First-principles data

According to r2SCAN+rVV10, a 3-atom Ag cluster on the bare, p(2×2)-reconstructed Ge(100) surface with buckled dimers (energetically preferred flat adsorption geometry) (remark: may include a change of the surface itself) has a minimum Ag-Ag interatomic distance in the cluster of 2.74 angstrom, a nearest-neighbour distance to surface Ge of 2.56 angstrom, a Σq_Bader over the cluster atoms of 0.18 e, a net Hirshfeld spin moment of the cluster of 0.0 μB and a cluster adhesion energy referenced to the unrelaxed gas-phase cluster in its supported shape (positive means bound) of 5.00 eV.
At the r2SCAN+rVV10 level, Si2Cl6 adsorbed on bare rutile SnO2(110) (coverage 0.78 per nm², intact) (remark: at best metastable, as a reacted form is lower in r2SCAN+rVV10) shows a shortest Cl-Sn bond length between adsorbate and surface of 2.85 angstrom, a largest change in d(Si–Cl) from the free to the adsorbed molecule of 0.040 angstrom and a maximum adsorption-induced Si–Si bond length change of 0.003 angstrom.
At the ωB97X-D3(BJ) level, gaseous SbPhCl2⁺ (doublet, cation of: dichloro(phenyl)antimony) shows a distance between the central Sb atom and a coordinating C atom of 2.086 angstrom, a distance between the central Sb atom and a coordinating Cl atom of 2.262 angstrom, a C–Sb–Cl interatomic angle of 107 degrees and a bond angle ∠(Cl–Sb–Cl) of 105 degrees.
At the optB86b-vdW level, 8-layer 3R-WS2 (AbA BcB CaC AbA BcB CaC AbA BcB) (site order: bottom to top, uppercase = anion) (remark: not checked against measurements) shows an interplanar spacing across the van der Waals gap between layers 7 and 8 from the bottom of 3.068 angstrom.
At the binary-encounter-Bethe (BEB) theory on Hartree-Fock orbitals with an ωB97M-V threshold level, gaseous HfF (name: hafnium monofluoride) (remark: not checked against measurements; its ionization threshold is unsure; Hartree-Fock's electronic state may differ from DFT's) shows a maximum total electron-impact ionization cross section of 6.48 Å² and an electron ionization (EI) cross-section peak energy of 58 eV.
According to r2SCAN+rVV10, wurtzite AlN with Sc on 16.7% of the cation sites ((0001) film at 0% biaxial strain, one quasi-random Al40Sc8N48 cell, single domain) (remark: not checked against measurements) has a second-order elastic constant C11 of 353 GPa, a second-order elastic constant C12 of 147 GPa, a second-order elastic constant C13 of 125 GPa, a second-order elastic constant C33 of 285 GPa and a second-order elastic constant C44 of 110 GPa.
At the rev-vdW-DF2 level, Ru(cymene) adsorbed on Ru(10-15) (cymene: p-cymene) shows a net adsorbate charge (Bader partitioning of the electron density) of -0.19 e, an adsorbate-induced work function change, one adsorbate per 1.69 nm² of -0.91 eV and a highest harmonic wavenumber of the adsorbate of 3072 1/cm.
At the r²SCAN level, an In atom (bonded to 5 O; to 6 O without the defect; 2.71 Å from the defect) at an O vacancy holding two H (charge +2; as one H on metal and a hydroxyl; the missing O was bonded to 1 In, 1 Ga and 2 Zn; nearest metals Ga at 1.8 Å, Zn at 2.1 Å, In at 2.3 Å, Zn at 2.5 Å and Zn at 3.3 Å) in non-crystalline InGaZnO4 formed by cooling at 270 kelvin per picosecond (remark: not checked against measurements; a learned potential made the glass; without the cell's charged background, about 0.2 eV higher per unit of positive charge; with the core hole its sign may differ) shows an initial-state ΔBE(In 1s) vs. the In mean in the defect-free film of 0.29 eV and an In 1s binding energy shift without final-state effects, relative to the same atom in the absence of the defect of 0.28 eV.
At the B3LYP-D4/C-PCM level, the first intermediate in the aqueous cleavage of the Si-O bond of Si(OH)3-OSiH3 (a cluster model of SiO2) by water (helped by H2PO4⁻) (3 further explicit waters, etchant at 1 mol/L, associative path; at this point: adduct) shows a Si–O distance to the leaving group of 1.721 angstrom.
According to DD-RSH-CAM, substitutional P on the Se site in orthorhombic GeSe (remark: this method missed its lab check) has a highest stable defect charge state of 0.00 e and a minimum stable charge state of -1 e.
According to r²SCAN, selenium-doped GaAs (F-43m) with a dopant concentration of 6.9×10²⁰ atoms/cm³ (3.12% of the arsenic replaced) (periodically repeated neutral dopants, lattice constants fixed at the undoped r2SCAN values, no SOC) (remark: the same calculation in HSE06 missed its lab check; the sampled k-points may miss some valleys) has a shift of the absorption edge to higher energy in the dopant-free host with the same number of extra electrons in jellium of 0.791 eV, an optical effective mass of the undoped host with the same number of electrons added in a jellium background of 0.198 mₑ and an unscreened ħω_p (undoped host, same electron count, jellium background) of 2.19 eV.
At the ωB97M(2)//PBE0-D3(BJ) level, the gas-phase reaction Lu(OiPr)3 → Lu(OH)(OiPr)2 + propene (remark: not checked against measurements) shows a ΔH^‡(298 K), single step of 275.6 kJ/mol.